With ωB97X-D3(BJ), we obtain for gaseous NbF5(SMe2)⁺ (doublet, in loosely held pieces, cation of: (dimethyl sulfide)pentafluoroniobium) a minimum internuclear distance r_min(Nb–F) of 1.821 angstrom and a r(Nb-S) of 4.482 angstrom.